DFT results

Crystal, Symmetry, Case, Theory, Remark, Result, experimental value
Al7BN8, Cm, "beryllium dopant on an aluminum site, ordered alloy, Wyckoff position 4b, coordinated by 4 N at an average distance of 1.90 Å", r2SCAN with HSE06 band edges, the host's gap may be too narrow; this method missed its lab check, transition level above valence band (+2/+1) 0.82 eV; transition level below conduction band (+2/+1) 4.27 eV; transition level above valence band (+1/-1) 1.79 eV; transition level below conduction band (+1/-1) 3.30 eV, -
trigonal lithium metaniobate, -, interstitial palladium atom, r2SCAN with HSE06 band edges, a lower state may be missing; less sure for a partly filled d or f shell; an unsure finite-size correction; a charge may not be stable; the host's gap is unsure; the guest may have taken a host atom's site, transition level above valence band (+4/+3) 2.50 eV; transition level below conduction band (+4/+3) 2.53 eV, -
monoclinic zirconium(IV) oxide, -, "vacancy–niobium complex (Va_O–Nb_Zr), lowest-energy configuration for each charge state", HSE, its two charges lie on unlike sites or axes; not checked against measurements, transition level above valence band (+1/0) 3.93 eV; pressure coefficient of the transition level's height above the valence band (+1/0) 14 meV/GPa; pressure coefficient of the transition level's depth below the conduction band (+1/0) -17 meV/GPa, -
InAl3P4, P-43m, "interstitial W, an ordered alloy", HSE, "a lower state may be missing; spin-orbit coupling matters here, and is left out; less sure for a partly filled d or f shell; the host's gap may be too narrow; this method missed its lab check", transition level above valence band (+2/+1) 0.77 eV; transition level below conduction band (+2/+1) 1.63 eV; transition level above valence band (+1/0) 1.33 eV; transition level below conduction band (+1/0) 1.07 eV, -
an adatom of Y on free-standing monolayer 1T-PtSe2, -, -, HSE, the same atoms are lower as another defect; such values missed their lab check, transition level above valence band (+1/0) 0.70 eV; transition level below conduction band (+1/0) 1.28 eV; transition level relative to the vacuum level (+1/0) -5.43 eV; transition level above valence band (0/-1) 1.15 eV; transition level below conduction band (0/-1) 0.82 eV; transition level relative to the vacuum level (0/-1) -4.98 eV, -
diamond cubic elemental silicon, -, "tin–selenium complex (Sn_Si–Se_Si), total magnetic moment 0 μB for q = +2 and 1 μB for q = +1", HISS, this method missed its lab check, transition level above valence band (+2/+1) 0.86 eV; transition level below conduction band (+2/+1) 0.56 eV, -
ZB indium monophosphide, -, "rhodium dopant on an indium site, lowest-energy configuration for each charge state", r²SCAN, the spin is unsure, transition level above valence band (0/-1) 0.68 eV; pressure coefficient of the transition level's height above the valence band (0/-1) 10 meV/GPa; pressure coefficient of the transition level's depth below the conduction band (0/-1) 75 meV/GPa, "InP (F-43m): defect level above the valence band = 0.73 eV (for Rh, single acceptor, substitutional on cation site, hole trap, approximate, deep level transient spectroscopy)"
wurtzite gallium mononitride, -, "vacancy–germanium complex (Va_Ga–Ge_Ga), total magnetic moment 2 μB for q = 0 and 1 μB for q = -1", r²SCAN, this method missed its lab check, transition level above valence band (0/-1) 1.00 eV; transition level below conduction band (0/-1) 1.36 eV, -
ordered Hf0.5Zr0.5O2, P2_1, "silver dopant on a hafnium site, atomically ordered alloy", HSE, less sure for a partly filled d or f shell; the host's gap may be too narrow, transition level above valence band (-2/-3) 2.85 eV; transition level below conduction band (-2/-3) 2.88 eV, -
luzonite Ga3AlAs4, P-43m, "Li on Al's site, an ordered alloy", HSE, not converged with the cell's size, transition level above valence band (-1/-2) 0.27 eV; transition level below conduction band (-1/-2) 1.41 eV, -
zircon-type hafnium(IV) silicate, -, "lanthanum dopant on a hafnium site, total magnetic moment 2 μB for q = +1 and 1 μB for q = 0", DD-r2SCAN, -, transition level above valence band (+1/0) 1.02 eV; transition level below conduction band (+1/0) 7.57 eV, -
α-trisilicon tetranitride, -, "germanium dopant on a silicon site, Wyckoff position 6c, coordinated by 4 N at an average distance of 1.74 Å", DD-RSH-CAM, the carriers may be the host's own; a charge may not be stable, transition level above valence band (-2/-4) 6.65 eV; transition level below conduction band (-2/-4) 0.61 eV, -
wurtzite aluminium nitride, -, "zinc–magnesium complex (Zn_Al–Mg_Al), lowest-energy configuration for each charge state", DD-r2SCAN, the spin is unsure; not checked against measurements, transition level above valence band (+1/0) 0.60 eV; pressure coefficient of the transition level's height above the valence band (+1/0) -4 meV/GPa; pressure coefficient of the transition level's depth below the conduction band (+1/0) 48 meV/GPa, -
InGaZnO4 (indium gallium zinc oxide), P2/m, "vacancy–hafnium complex (Va_Ga–Hf_In), ordered cation arrangement, at the In site with 6 O nearest neighbours, mean distance 2.19 Å, net magnetization 1 μB in charge state +1 and 2 μB in charge state 0, metastable structure in charge state +1", r²SCAN, may be a broken-symmetry spin state; one charge is never the lowest (negative U); one charge would lose its carrier to a band; this method missed its lab check, transition level above valence band (+1/0) -0.13 eV; transition level below conduction band (+1/0) 1.92 eV, -
rutile magnesium difluoride, P4_2/mnm, interstitial platinum atom, HSE, "a lower state may be missing; spin-orbit coupling matters here, and is left out; less sure for a partly filled d or f shell; the host's gap may be too narrow; this method missed its lab check", transition level above valence band (+3/+2) 1.95 eV; transition level below conduction band (+3/+2) 7.52 eV; transition level above valence band (+2/+1) 4.09 eV; transition level below conduction band (+2/+1) 5.38 eV; transition level above valence band (+1/0) 5.20 eV; transition level below conduction band (+1/0) 4.27 eV, -
one Ir interstitial in carbon-doped oxide (SiCOH) with one in four bridges being CH2, -, averaged over cells with only the lowest-energy site of each counted, DD-PBE0 on r2SCAN geometries, not checked against measurements; the glass is a bond-switching model; an electronic state is unsure; this method may prefer other sites, transition level above valence band (+3/+2) 0.40 eV; transition level above valence band (+2/+1) 1.40 eV, -